First-principles data

[DFT-r2SCAN] MgCdSn₂As₄(100) slab [I-4]: adsorption energy of the undissociated CH₄ molecule with the r²SCAN meta-GGA = -0.13 eV
[DFT-r2SCAN] Sc5O2 [R-3m], (01-18) surface: adsorption energy of the undissociated CH₄ molecule with the r²SCAN meta-GGA = -0.36 eV
[DFT-r2SCAN] Sc₁₂Co₆Te(110) slab [Im-3]: adsorption energy of the undissociated CH₄ molecule with the r²SCAN meta-GGA = -0.20 eV
[DFT-r2SCAN] In₅As₃S₃(120) slab [Pmm2]: adsorption energy of the undissociated CH₄ molecule with the r²SCAN meta-GGA = -0.12 eV
[DFT-r2SCAN] MgTi₃N₄(100) slab [I4/mmm]: adsorption energy of the undissociated CH₄ molecule with the r²SCAN meta-GGA = -0.10 eV
[DFT-r2SCAN] Pr3GeCl3 [I4132], (110) surface: adsorption energy of the undissociated CH₄ molecule with the r²SCAN meta-GGA = -0.25 eV
[DFT-r2SCAN] SrCu₄Al₂(100) slab [I4/mcm]: adsorption energy of the undissociated CH₄ molecule with the r²SCAN meta-GGA = -0.18 eV
[DFT-r2SCAN] SmNiSi₃(010) slab [Cmmm]: adsorption energy of the undissociated CH₄ molecule with the r²SCAN meta-GGA = -0.23 eV
[DFT-r2SCAN] ordered Hf₀.₅Ti₀.₅C(10-14) slab [R-3m]: adsorption energy of the undissociated CH₄ molecule with the r²SCAN meta-GGA = -0.13 eV
[DFT-r2SCAN] Hf₅Ge₃(0001) slab [P6₃/mcm]: adsorption energy of the undissociated CH₄ molecule with the r²SCAN meta-GGA = -0.30 eV
[DFT-r2SCAN] CsTl5Bi2 [Immm], (001) surface: adsorption energy of the undissociated CH₄ molecule with the r²SCAN meta-GGA = -0.08 eV
[DFT-r2SCAN] YPtZn(011) slab [Pnma]: adsorption energy of the undissociated CH₄ molecule with the r²SCAN meta-GGA = -0.22 eV
[DFT-r2SCAN] SrSc4O6 [Cmcm], (130) surface: adsorption energy of the undissociated CH₄ molecule with the r²SCAN meta-GGA = -0.17 eV
[DFT-r2SCAN] Ta₃Ni₇(01-1) slab [P-1]: adsorption energy of the undissociated CH₄ molecule with the r²SCAN meta-GGA = -0.19 eV
[DFT-r2SCAN] In2GeSe [I-42d], (102) surface: adsorption energy of the undissociated CH₄ molecule with the r²SCAN meta-GGA = -0.11 eV
[DFT-r2SCAN] Y₂Ru(211) slab [I4/mcm]: adsorption energy of the undissociated CH₄ molecule with the r²SCAN meta-GGA = -0.15 eV